| compound | space group | functional | CIELAB lightness L* | redness (a*) | colour coordinate b* | C* |
|---|---|---|---|---|---|---|
| Mg3AuGa3 | C2/m | r²SCAN | 85 | 1 | -3 | 3 |
| Sc2RhIrGa4 | Amm2 | r²SCAN | 76 | 7 | 3 | 8 |
| Ca3PdAl3Ge2 | P-62m | r²SCAN | 79 | -8 | 5 | 9 |
| Ca3Pd2As4 | C2/m | r²SCAN | 71 | 1 | 0.00 | 1 |
| Mg5In4Ga | P4/mmm | r²SCAN | 92 | -3 | 0.00 | 3 |
| La3Ni2Cu4 | C2/m | r²SCAN | 79 | 1 | 0.00 | 1 |
| Mg8AgIn2 | P4/mmm | r²SCAN | 93 | 0.00 | -1 | 1 |
| Y3Mg3Cu2Ga | P-62m | r²SCAN | 83 | -2 | 2 | 2 |
| Sr2Rh3ZnSb4 | P-4m2 | r²SCAN | 72 | -1 | 18 | 18 |
| hafnium disilicide | P6222 | r²SCAN | 78 | -3 | 2 | 4 |
| Pd8AsP2 | C2/m | r²SCAN | 78 | 1 | 9 | 9 |
| PtAuIn2 | P-3m1 | r²SCAN | 82 | 0.00 | 9 | 9 |
| CaZn3Al | I4mm | r²SCAN | 83 | -5 | 11 | 12 |
| Sc3PtSi3 | C2/m | r²SCAN | 73 | 0.00 | -1 | 1 |
| Y2MgPd9 | P4/mmm | r²SCAN | 76 | -5 | -8 | 9 |
| Ca2MgZn3Sn4 | P-4m2 | r²SCAN | 79 | -3 | -4 | 5 |
| In2Ga3 | R-3m | r²SCAN | 93 | 0.00 | -2 | 2 |
| Sr2AuZn4Ge3 | P-4m2 | r²SCAN | 75 | 0.00 | -4 | 4 |
| DyNiIn2 | Cmcm | r²SCAN | 77 | 0.00 | 5 | 5 |
| AgSn2SbSe4 | P2/m | r²SCAN+rVV10 | 81 | 1 | 3 | 4 |
| Pd2CuZn3Ga3 | P-62m | r²SCAN | 85 | 1 | -1 | 1 |
| Pd2Cu2Zn3 | C2/m | r²SCAN | 86 | 1 | 12 | 12 |
| ZrRhIrIn | I-4m2 | r²SCAN | 76 | -1 | 2 | 2 |
| YbIn2P2 | R-3m | r²SCAN | 65 | 0.00 | -7 | 7 |